Calculated properties

Calculations on a (100)-oriented BaRu$_{2}$O$_{6}$ surface (No. 55) (9.0 Å thin film) with DFT (r2SCAN) yield a work function of 4.85 eV.
Calculations on Mn$_{2}$FeCo (No. 139) with MEAM (force field) yield a volume of 11.7 Å³/atom.
With DFT-PBEsol, we obtain for In substituting for Zr in Zr3SnO8 (P-43m) (1 in 12) a net spin moment of the cell of 0.996 μB and a largest spin moment on one atom of 0.043 μB.
With DFT-PBEsol, we obtain for BaAg$_{2}$GaSn (No. 129) a density of states within about 0.4 eV of the Fermi level of 0.515 states/eV per atom.
With DFT (r2SCAN), we obtain for FeIr2Rh (Pmm2) (remark: not the ground state) a density of states within about 0.2 eV of the Fermi level of 0.955 states/eV per atom, a mean Fermi velocity of 3.554 10⁵ m/s, a spin polarisation near the Fermi level of -2.95 % and a largest spin moment on one atom of 3.088 μB.
With r2SCAN+D3(BJ), we obtain for Ge incorporated on the O sublattice in AgNCO (No. 11) (substitution level 1/8) a net spin moment of the cell of 2 μB.
With hybrid DFT (HSE06), we obtain for Mg$_{4}$PdAg$_{2}$Sn (No. 166) a density of states within about 0.4 eV of the Fermi level of 0.235 states/eV per atom.
With DFT (r2SCAN), we obtain for Hf incorporated on the Zr sublattice in Sc$_{4}$ZrRh$_{5}$ (No. 123) (substitution level 1/4) a density of states within about 0.4 eV of the Fermi level of 0.536 states/eV per atom.
With DFT (r2SCAN), we obtain for Y$_{5}$PdIn$_{4}$ (No. 123) a density of states within about 0.2 eV of the Fermi level of 0.516 states/eV per atom.
Calculations on Ru incorporated on the Bi sublattice in Bi$_{2}$O$_{2}$Te (No. 139) (substitution level 1/10) with hybrid DFT (HSE06) yield a density of states within about 0.4 eV of the Fermi level of 0.098 states/eV per atom, a spin polarisation near the Fermi level of 95.56 %, a net spin moment of the cell of 1 μB and a largest spin moment on one atom of 1.194 μB.
Calculations on Cd incorporated on the Al sublattice (6-fold site) in Ba$_{3}$Mg$_{2}$Al$_{7}$ (No. 166) (substitution level 1/28) with hybrid DFT (HSE06) yield a density of states within about 0.4 eV of the Fermi level of 0.398 states/eV per atom.
With hybrid DFT (HSE06), we obtain for a neutral Sn monovacancy in La$_{9}$ScSn$_{2}$ (No. 123) (supercell size: 24 atoms) a density of states within about 0.4 eV of the Fermi level of 1.163 states/eV per atom.
Calculations on a (11$\bar{2}$0)-oriented Rb$_{2}$NaMnH$_{6}$ surface (No. 164) (11.9 Å thin film) with HISS yield an ionization potential of 4.08 eV.
Calculations on In$_{5}$P$_{2}$As$_{3}$ (No. 119) with PET-OMat-S+D3(BJ) (machine-learned potential) yield an elastic constant C44 of 36.91 GPa, a Poisson's ratio (Hill average) of 0.295, a Vickers hardness (empirical estimate) of 4.121 GPa, a longitudinal speed of sound in a polycrystal of 4.236 km/s, a transverse speed of sound in a polycrystal of 2.285 km/s and an elastic Debye temperature of 252.0 K.
With DFT (r2SCAN), we obtain for ZrCr$_{2}$Al$_{4}$ (No. 139) a lattice constant a of 6.457 Å, a lattice constant c of 4.996 Å, a density of 4.833 g/cm³, a mean distance to the nearest neighbour of 2.562 Å and a shortest distance between two atoms of 2.498 Å.
With DFT-PBEsol, we obtain for a (10$\bar{1}$0)-oriented TiPt$_{2}$Ga surface (No. 194) (3.6 Å thin film) a theoretical band gap of 0.00 eV.
Calculations on Li incorporated on the Cu sublattice in GdAgCu$_{4}$ (No. 216) (substitution level 1/16) with optPBE-vdW (remark: doubtful: it includes the strain energy of another functional's geometry) yield a substitution energy of 0.01 eV.
Calculations on a (001)-oriented SrBiAs surface (No. 63) (8.7 Å thin film) with DFT (r2SCAN) yield a mean distance to the nearest neighbour of 2.866 Å, a distance between the film's outermost nuclei of 6.701 Å and a shortest distance between two atoms of 2.428 Å.
With hybrid DFT (HSE06), we obtain for neutral antisite In on the Co sublattice (9-fold site) in La$_{3}$Co$_{2}$In$_{4}$ (No. 143) (27-atom supercell, elemental reference states) (remark: doubtful: it includes the strain energy of another functional's geometry) a formation energy of -0.41 eV.
With MS1, we obtain for a neutral Mg monovacancy in Ba$_{2}$Mg$_{3}$Al (No. 166) (supercell size: 24 atoms) a density of states within about 0.4 eV of the Fermi level of 0.776 states/eV per atom.
Calculations on a (110)-oriented Cs$_{2}$SeCl$_{6}$ surface (No. 225) (7.3 Å thin film) with optB88-vdW yield an electron affinity of 3.69 eV.
With DFT-PBEsol, we obtain for BaPbSrCaTe$_{4}$ (No. 10) a bulk modulus of 37 GPa.
With hybrid DFT (HSE06), we obtain for Pb$_{6}$SSe$_{3}$Te$_{2}$ (No. 12) (remark: doubtful: it includes the strain energy of another functional's geometry) a formation energy of -0.53 eV/atom.
With SG4, we obtain for UB$_{2}$C (No. 51) (remark: doubtful: it includes the strain energy of another functional's geometry) a formation energy of -0.42 eV/atom.